{"formula": "InGaSe2", "sg": "P6_3mc, no. 186", "xc": "PBE+D3(BJ)", "CBM effective mass [mₑ]": 0.08}
{"formula": "NaLiTaVO6", "sg": "R3", "case": "+2.4% biaxial strain in the (11-20) plane", "xc": "GLLB-SC", "remark": "doubtful", "CBM effective mass [mₑ]": 2.44}
{"formula": "W3MoO12", "sg": "I4mm, no. 107", "case": "+2.4% biaxial strain in the (001) plane", "xc": "r2SCAN+rVV10", "remark": "doubtful", "CBM effective mass [mₑ]": 0.25}
{"formula": "TlSrLaWO6", "sg": "F-43m, no. 216", "case": "on the lattice of KSrLaWO6", "xc": "PBE", "CBM effective mass [mₑ]": 0.65}
{"formula": "SnGeSi2O8", "sg": "P1", "case": "+1.5% uniaxial strain along [001], other dimensions held", "xc": "GLLB-SC", "remark": "doubtful: the differences between the cells may be largely numerical noise or rounding", "CBM effective mass [mₑ]": 0.83}
{"formula": "N-phase NaNbO3", "xc": "PBE", "CBM effective mass [mₑ]": 1.07}
{"formula": "SbB2N3", "sg": "C2/m", "xc": "PBEsol", "remark": "doubtful", "CBM effective mass [mₑ]": 0.33}
{"formula": "B2S2Te", "sg": "I4_1md, no. 109", "xc": "PBE", "CBM effective mass [mₑ]": 0.95}
{"formula": "HfSiO4", "sg": "Cmmm", "xc": "r²SCAN", "CBM effective mass [mₑ]": 0.56}
{"formula": "Y2Sc5GaN8", "sg": "P4/mmm, no. 123", "xc": "r²SCAN", "CBM effective mass [mₑ]": 0.27}
{"formula": "LaYCr2O6", "sg": "P4/mmm, no. 123", "xc": "PBE", "remark": "not the ground state", "CBM effective mass [mₑ]": 0.61}
{"formula": "GeSi3O8", "sg": "P3, no. 143", "case": "at 1.5 GPa", "xc": "r2SCAN+D3(BJ)", "CBM effective mass [mₑ]": 0.61}